We ran a collision-limit estimate on PBE0-D3(BJ) on the gas-phase reaction Co(tBu-dad)2 → Co(tBu-dad) + tBu-dad (tBu-dad: 1,4-di-tert-butyl-1,4-diazabutadiene) (remark: not checked against measurements; a ground state's spin is unsure) and found that its log10 of an upper bound on the high-pressure rate constant in s⁻¹ (200 °C) is -16.2, its log10 of an upper bound on the high-pressure rate constant in s⁻¹ (300 °C) is -9.6 and its log10 of an upper bound on the high-pressure rate constant in s⁻¹ (400 °C) is -5.1. We ran a collision-limit estimate on PBE0-D3(BJ) on the gas-phase reaction HfF4(OMe2) → HfF4 + Me2O (remark: not checked against measurements) and found that its log10 of an upper bound on the high-pressure rate constant in s⁻¹ (200 °C) is 8.8, its log10 of an upper bound on the high-pressure rate constant in s⁻¹ (300 °C) is 10.3 and its log10 of an upper bound on the high-pressure rate constant in s⁻¹ (400 °C) is 11.3. We ran a collision-limit estimate on PBE0-D3(BJ) on the gas-phase reaction [Rh(CO)4]2 → 2 Rh(CO)4 (remark: not checked against measurements; the dimer is a loose pair) and found that its log10 of an upper bound on the high-pressure rate constant in s⁻¹ (200 °C) is 2.6, its log10 of an upper bound on the high-pressure rate constant in s⁻¹ (300 °C) is 5.7 and its log10 of an upper bound on the high-pressure rate constant in s⁻¹ (400 °C) is 7.9. When the gas-phase reaction Li(OAc) → Li + OAc is calculated with a collision-limit estimate on PBE0-D3(BJ) (remark: not checked against measurements), the log10 of an upper bound on the high-pressure rate constant in s⁻¹ (200 °C) is -36.0, the log10 of an upper bound on the high-pressure rate constant in s⁻¹ (300 °C) is -26.8 and the log10 of an upper bound on the high-pressure rate constant in s⁻¹ (400 °C) is -20.4. We ran a collision-limit estimate on ωB97M(2)//PBE0-D3(BJ) on the gas-phase reaction [Ga(OiPr)]2 → 2 Ga(OiPr) (remark: not checked against measurements) and found that its log10 of an upper bound on the high-pressure rate constant in s⁻¹ (200 °C) is 6.4, its log10 of an upper bound on the high-pressure rate constant in s⁻¹ (300 °C) is 8.8 and its log10 of an upper bound on the high-pressure rate constant in s⁻¹ (400 °C) is 10.4. When the gas-phase reaction Pd(thd)2 → Pd(thd) + thd (thd: 2,2,6,6-tetramethyl-3,5-heptanedionato) is calculated with a collision-limit estimate on r2SCAN-D4//PBE0-D3(BJ) (remark: not checked against measurements), the log10 of an upper bound on the high-pressure rate constant in s⁻¹ (200 °C) is -19.0, the log10 of an upper bound on the high-pressure rate constant in s⁻¹ (300 °C) is -11.6 and the log10 of an upper bound on the high-pressure rate constant in s⁻¹ (400 °C) is -6.4. We ran a collision-limit estimate on r2SCAN-D4//PBE0-D3(BJ) on the gas-phase reaction [Mg(OSiMe3)2]2 → 2 Mg(OSiMe3)2 (remark: not checked against measurements) and found that its log10 of an upper bound on the high-pressure rate constant in s⁻¹ (200 °C) is -10.2, its log10 of an upper bound on the high-pressure rate constant in s⁻¹ (300 °C) is -4.8 and its log10 of an upper bound on the high-pressure rate constant in s⁻¹ (400 °C) is -1.0. We ran a collision-limit estimate on ωB97M-V//PBE0-D3(BJ) on the gas-phase reaction Ag(tfac) → Ag + tfac (tfac: trifluoroacetylacetonato) (remark: not checked against measurements) and found that its log10 of an upper bound on the high-pressure rate constant in s⁻¹ (200 °C) is -12.5, its log10 of an upper bound on the high-pressure rate constant in s⁻¹ (300 °C) is -7.4 and its log10 of an upper bound on the high-pressure rate constant in s⁻¹ (400 °C) is -3.8. When the gas-phase reaction SnH3Et → SnH2Et + H is calculated with a collision-limit estimate on CCSD(T)//PBE0-D3(BJ) (remark: not checked against measurements), the log10 of an upper bound on the high-pressure rate constant in s⁻¹ (200 °C) is -18.5, the log10 of an upper bound on the high-pressure rate constant in s⁻¹ (300 °C) is -12.4 and the log10 of an upper bound on the high-pressure rate constant in s⁻¹ (400 °C) is -8.0. When the gas-phase reaction [ZnPh2]2 → 2 ZnPh2 is calculated with a collision-limit estimate on r2SCAN-D4//PBE0-D3(BJ) (remark: not checked against measurements; the dimer is a loose pair; at the collision or kT/h limit), the log10 of an upper bound on the high-pressure rate constant in s⁻¹ (200 °C) is 13.0. We ran a collision-limit estimate on ωB97M-V//PBE0-D3(BJ) on the gas-phase reaction RuF4 → RuF3 + F (remark: not checked against measurements) and found that its log10 of an upper bound on the high-pressure rate constant in s⁻¹ (200 °C) is -18.3, its log10 of an upper bound on the high-pressure rate constant in s⁻¹ (300 °C) is -12.1 and its log10 of an upper bound on the high-pressure rate constant in s⁻¹ (400 °C) is -7.7. When the gas-phase reaction AlMe2Et → AlMe2 + Et is calculated with a collision-limit estimate on CCSD(T)//PBE0-D3(BJ) (remark: not checked against measurements), the log10 of an upper bound on the high-pressure rate constant in s⁻¹ (200 °C) is -17.0, the log10 of an upper bound on the high-pressure rate constant in s⁻¹ (300 °C) is -10.8 and the log10 of an upper bound on the high-pressure rate constant in s⁻¹ (400 °C) is -6.4.